When trigonal Ba2CaLaSb3 (space group P3c1) (temperature: 600) is calculated with r²SCAN+rVV10, the lattice thermal conductivity along c at 600 K by the Boltzmann equation in r2SCAN is 0.58 W/(m K).

We ran r2SCAN meta-GGA on Th3P4-type Th3As4 (temperature: 600) and found that its lattice thermal conductivity along c at 600 K by the Boltzmann equation in r2SCAN is 1.65 W/(m K).